First-principles data

r2SCAN meta-GGA run on Ba-Mg-Mn-Bi compound BaMgMnBi2 (space group Pnma) finished: volumetric mass density = 6.55 g/cm3, energy above the lowest-energy combination of other phases = 39 meV atom⁻¹, cohesion energy = 2.94 eV atom⁻¹
DFT (PBE) run on trirutile Li2CrF6 (space group P42/mnm) finished: volumetric mass density = 3.06 g/cm3, energy above the lowest-energy combination of other phases = -26 meV atom⁻¹, cohesion energy = 4.32 eV atom⁻¹, total density of states (TDOS) at EF = 0.37 per eV per atom
r2SCAN+rVV10 run on Rb2MoSe4 (space group Pnma) finished: volumetric mass density = 4.23 g/cm3, energy above the lowest-energy combination of other phases = -20 meV atom⁻¹, cohesion energy = 3.62 eV atom⁻¹
DFT (PBE) run on MnFe2Co (space group F-43m) finished: volumetric mass density = 8.22 g/cm3, energy above the lowest-energy combination of other phases = 82 meV atom⁻¹, cohesion energy = 4.65 eV atom⁻¹, total density of states (TDOS) at EF = 0.81 per eV per atom
vdW-DF-cx run on NbHSe2 (space group R3m) finished: volumetric mass density = 6.33 g/cm3, energy above the lowest-energy combination of other phases = -59 meV atom⁻¹
r2SCAN+rVV10 run on cesium lead cadmium bromide (Cs2PbCdBr6) (space group Fm-3m) finished: volumetric mass density = 4.82 g/cm3, cohesion energy = 2.96 eV atom⁻¹
r2SCAN+U run on BaFe2O4 (barium monoferrite) (space group Ima2) finished: volumetric mass density = 4.73 g/cm3; vs experimental value: BaFe2O4 (hexagonal, P63/mmc): density = 4.78 g/cm³ (298 K, X-ray)
DFT (PBEsol) run on scheelite-type barium tungsten oxide finished: volumetric mass density = 6.49 g/cm3; vs experimental value: density = 6.4 g/cm³ (tetragonal)
DFT (PBE) run on yttrium iron arsenide (Y8Fe2As9) (space group C2/m) finished: volumetric mass density = 5.69 g/cm3, energy above the lowest-energy combination of other phases = 45 meV atom⁻¹, cohesion energy = 4.99 eV atom⁻¹, total density of states (TDOS) at EF = 0.25 per eV per atom
r2SCAN meta-GGA run on HgMo6S8 Chevrel phase finished: volumetric mass density = 6.12 g/cm3, cohesion energy = 4.59 eV atom⁻¹, total density of states (TDOS) at EF = 0.542 per eV per atom
r2SCAN meta-GGA run on WNi2Ir4Ga (space group P4/mmm) finished: volumetric mass density = 17.62 g/cm3, energy above the lowest-energy combination of other phases = 37 meV atom⁻¹, cohesion energy = 6.35 eV atom⁻¹, total density of states (TDOS) at EF = 0.69 per eV per atom
r2SCAN+rVV10 run on cesium copper oxide (Cs2CuO2) (space group Immm) finished: volumetric mass density = 6.22 g/cm3, cohesion energy = 3.31 eV atom⁻¹
r2SCAN meta-GGA run on ZrRu2 (space group P63/mmc) finished: volumetric mass density = 9.93 g/cm3, energy above the lowest-energy combination of other phases = 80 meV atom⁻¹, cohesion energy = 6.49 eV atom⁻¹, total density of states (TDOS) at EF = 0.96 per eV per atom
r2SCAN meta-GGA run on rubidium cadmium indium phosphide (RbCdIn2P3) (space group P3m1) finished: volumetric mass density = 4.50 g/cm3, energy above the lowest-energy combination of other phases = 36 meV atom⁻¹, cohesion energy = 2.78 eV atom⁻¹
r2SCAN meta-GGA run on Li-Nd-Pb compound LiNdPb6 (space group Fm-3m) finished: volumetric mass density = 10.01 g/cm3, energy above the lowest-energy combination of other phases = 12 meV atom⁻¹, total density of states (TDOS) at EF = 0.43 per eV per atom
r2SCAN meta-GGA run on RbPbThF7 (space group P21/m) finished: volumetric mass density = 6.25 g/cm3, energy above the lowest-energy combination of other phases = 44 meV atom⁻¹, cohesion energy = 5.16 eV atom⁻¹
r2SCAN meta-GGA run on ThNiC (space group P42/mmc) finished: volumetric mass density = 10.05 g/cm3, cohesion energy = 6.46 eV atom⁻¹, total density of states (TDOS) at EF = 0.679 per eV per atom
r2SCAN+rVV10 run on NaBaVO4 (space group P3m1) finished: volumetric mass density = 4.34 g/cm3, energy above the lowest-energy combination of other phases = 21 meV atom⁻¹, cohesion energy = 5.67 eV atom⁻¹
r2SCAN meta-GGA run on Re-Co-Be compound ReCoBe (space group Imma) finished: volumetric mass density = 13.31 g/cm3, cohesion energy = 5.56 eV atom⁻¹, total density of states (TDOS) at EF = 0.70 per eV per atom
r2SCAN+D4 run on lithium gadolinium bismuth iodide (Li2GdBiI6) (space group P21/m) finished: volumetric mass density = 5.13 g/cm3, energy above the lowest-energy combination of other phases = 51 meV atom⁻¹, total density of states (TDOS) at EF = 0.00 per eV per atom
r2SCAN meta-GGA run on Na3Al(BO3)2 (space group P-3m1) finished: volumetric mass density = 2.80 g/cm3, energy above the lowest-energy combination of other phases = 52 meV atom⁻¹, cohesion energy = 5.53 eV atom⁻¹
r2SCAN+rVV10 run on mullite-type Bi2Fe4O9 finished: volumetric mass density = 6.52 g/cm3, energy above the lowest-energy combination of other phases = 26 meV atom⁻¹, cohesion energy = 4.94 eV atom⁻¹; vs experimental value: density = 6.51 g/cm³ (orthorhombic, ceramic)
r2SCAN+U run on KFeO2 (space group P212121) finished: volumetric mass density = 3.30 g/cm3
DFT (PBE) run on GaNb4S8 (space group F-43m) finished: volumetric mass density = 4.54 g/cm3, energy above the lowest-energy combination of other phases = 35 meV atom⁻¹, cohesion energy = 5.27 eV atom⁻¹, total density of states (TDOS) at EF = 0.51 per eV per atom